{"formula": "N_2O≡Si• dangling bond with added S, near the Si4O5N2/Si(001) interface", "case": "within non-crystalline Si4O5N2, 1.9 Å from interface no. 1", "xc": "DFT (r2SCAN)", "remark": "one site in one model; the site was built around H, so may be tight; a lower structure may be missing; not checked against measurements", "binding energy with respect to atomic S (positive = exothermic binding), q = 0 → 0 [eV]": 3.58, "binding energy with respect to atomic S (positive = exothermic binding), q = -1 → -1 [eV]": 4.79, "energy required to remove S as a free atom with E_F at the top of the Si valence band [eV]": 2.89, "S binding energy with respect to the isolated atom, Fermi energy at the centre of the Si band gap (positive if binding is favourable) [eV]": 3.50, "E_b vs. free S atom (E_F = E_C of Si, positive if bound) [eV]": 4.18}
{"formula": "V_O with added S near the a-HfO2/a-InGaZnO4 interface", "case": "within non-crystalline HfO2, 0.0 Å from interface no. 1", "xc": "HISS", "remark": "one site in one model; includes a wider rearrangement of the stack; a lower structure may be missing; the defect moves or rebonds away from this site; not checked against measurements", "binding energy of S relative to a free S atom (positive if bound), Fermi level at the VBM of amorphous InGaZnO4 [eV]": 13.69, "dissociation energy for release of a free S atom, E_F at midgap of a-InGaZnO4 [eV]": 6.59}